Simulation summary

Compound, Space group, Method, Remark, Formation energy [eV atom⁻¹]
Ti4AlC2Se, P-6m2, r²SCAN+rVV10, doubtful: it includes the strain energy of another functional's geometry, -1.0